Simulation summary

r2SCAN gives OsSiS [Pmn21, No. 31] a mass density of 9.05 g/cm3, an energy relative to competing phases of 87 meV/atom and a cohesive energy per atom of 5.67 eV atom⁻¹.
r2SCAN+rVV10 gives BiTlS2 [R-3m, No. 166] a static dielectric constant κ of 85.1.